Simulation summary

When hexagonal Ti₂SnN (#194) (ε_biax = -2% in the (0001) plane) is calculated with r2SCAN meta-GGA, the ε_⊥ (normal to the (0001) plane) is 2.184 %.

When tetragonal CaScTl₆ (#123) is calculated with N12, the cell volume per atom is 26.2 A^3/atom.

When orthorhombic Gd₄SnPTe₂ (#74) (C2/m ordering, 46% unlike pairs) is calculated with DFT (PBEsol), the magnetic moment is 3.48 Bohr magnetons per atom.

When orthorhombic FeSn₂TaO₈ (#71) is calculated with r2SCAN meta-GGA (remark: not the ground state), the formation energy from the elements is -2.14 eV/atom.

When Ta2C3 (Cmcm) is calculated with r2SCAN meta-GGA, the density of states within about 0.2 eV of the Fermi energy is 0.290 states/eV per atom.

When tetragonal TaW₅Mo₄ (#123) (ε_biax = -1.5% in the (001) plane) is calculated with r2SCAN meta-GGA, the cell volume per atom is 15.8 A^3/atom.

When tetragonal NaHg₂GaS₄ (#121) is calculated with DD-r2SCANH, the calculated energy band gap is 1.90 eV.

When AuS2I (C2221) is calculated with HSE06+D3, the calculated E_g^dir is 1.221 eV.

We ran DFT-LDA on BaCaHf2O6 (Amm2) (remark: doubtful: it includes the strain energy of another functional's geometry) and found that its formation energy from the elements is -3.70 eV/atom.

We ran DFT (PBEsol) on FeAu3F7 (Cmmm) (remark: doubtful: two programs disagree under PBEsol) and found that its extinction coefficient κ (λ = 193 nm) is 0.770.

When monoclinic ordered Ga₀.₇₅Al₀.₂₅Sb (#8) is calculated with DFT-LDA, the formation energy from the elements is -0.15 eV/atom.

We ran DFT-LDA on monoclinic ScBr₂I (#12) (ε_biax = +2.4% in the (001) plane) and found that its orientationally averaged effective hole mass (harmonic average) is 0.822 m_0.